DFT results

r²SCAN on r²SCAN+rVV10 geometries predicts that a C atom (bonded to H and 2 C) of intact adsorbed Pt(MeCp)Me3 on Mo(110) (clean surface) (adsorbed at an areal density of 0.89/nm²) (remark: partly dissociated, with a bond stretched by over 18%) has a ground-state Bader charge of C of 0.01 e, a Q$_{Bader}$ of C (final state, incl. core-hole charge) of -1.22 e and a gain in QTAIM electron population of the adsorbate due to the core hole (exaggerates the charge transfer) of 0.78.
scalar-relativistic ωB97M-V predicts that an isolated As⁰–Xe⁰ atom pair (spin treatment: unrestricted, state: lowest found) (remark: unlike r2SCAN's) has a twice the total spin projection (2S_z) at 0.5 Å of 3 and a twice the total spin projection (2S_z) at 2.6 Å of 1.